DFT results

* Zn<sub>2</sub>ZrN<sub>2</sub> in P-3m1: PET-OMAD-S (machine-learned potential) E<sub>form</sub> -0.66 eV/atom
* BaFeO<sub>3</sub> in Pm-3m, ε<sub>biax</sub> = -1.5% in the (001) plane: HSE06 (remark: without LO-TO splitting) ω<sub>max</sub>(Γ) 470 cm^-1
* Sr<sub>2</sub>SbSnP in P2<sub>1</sub>/m: rMS-RPBEl orientationally averaged effective hole mass (harmonic average) 1.703 m_0
* WMoS<sub>4</sub> in P-6m2, ε<sub>biax</sub> = +4.5% in the (0001) plane: PBEsol on HSE06 bands + spin-orbit coupling spherically averaged electron mobility μ<sub>n</sub> (300 K) 329.6 cm² V⁻¹ s⁻¹, mean electron mobility in the plane of strain at 300 K 494.5 cm² V⁻¹ s⁻¹, cross-plane electron mobility (normal to the strained plane, 300 K) 0.003 cm² V⁻¹ s⁻¹, μ<sub>h</sub> (300 K, directional average) 1225 cm² V⁻¹ s⁻¹, average hole drift mobility in the plane of strain at 300 K 1594 cm² V⁻¹ s⁻¹, mobility of holes along the normal to the strained plane at T = 300 K 487.7 cm² V⁻¹ s⁻¹
* NaAlHfPbO<sub>6</sub> in R3: HISS+SOC V/N 11.6 Å3/atom
* NbMoSeTe<sub>3</sub> in P3m1, ε<sub>biax</sub> = -3% in the (0001) plane: rVV10 (remark: doubtful: two programs disagree under rVV10) net magnetization 0.07 μ_B/atom
* Zn3Hg3Se5Te in P3m1: PET-OMAD-S (machine-learned potential) V/N 26.3 Å3/atom
* MnTlSn in I4mm: LDA average DOS within approximately ±0.2 eV of the Fermi level 0.771 states/eV per atom, ⟨v<sub>F</sub>⟩ 4.441 10⁵ m/s, spin polarization near the Fermi level -41.53 %, maximum local spin moment 3.302 Bohr magnetons, elastic stiffness constant C<sub>11</sub> 85.08 GPa, elastic stiffness constant C<sub>12</sub> 45.72 GPa
* tetraarsenic triselenide in R-3m, at 4.5 GPa: r²SCAN+D3(BJ) (remark: without LO-TO splitting) ω<sub>max</sub>(Γ) 281 cm^-1
* B<sub>7</sub>N<sub>6</sub>P in R3m: LDA average DOS within approximately ±0.4 eV of the Fermi level 0.058 states/eV per atom
* Sn3Ge2 in R3m: PET-OMAD-S (machine-learned potential) E<sub>form</sub> 0.04 eV/atom
* Sr<sub>2</sub>CdSe<sub>2</sub>F<sub>2</sub> in P-4m2, lattice parameters set to Ba<sub>2</sub>CdSe<sub>2</sub>F<sub>2</sub> values: PBEsol lowest ω<sub>opt</sub>(Γ) (< 0 if imaginary) 44.46 cm^-1, average electronic part of the relative permittivity 5.060, long-wavelength refractive index n<sub>∞</sub> averaged over polarisation directions 2.249
* MgCd<sub>2</sub>Ir<sub>2</sub>Ag in I4mm: SevenNet-0 (machine-learned potential) (remark: doubtful: it relaxed to a cell whose proportions differ from the given one's by over 8%) V/N 17.4 Å3/atom
* TiWCoPt in Pmmm: vdW-DF3-opt2 average DOS within approximately ±0.4 eV of the Fermi level 0.882 states/eV per atom
* HgSiSe in Pmn2<sub>1</sub>: RPA@r²SCAN (remark: doubtful: it includes the strain energy of another functional's geometry) E<sub>form</sub> 0.09 eV/atom
* MgCdSn<sub>2</sub>As<sub>4</sub> in I-4: PBEsol+D3(BJ) E<sub>form</sub> -0.13 eV/atom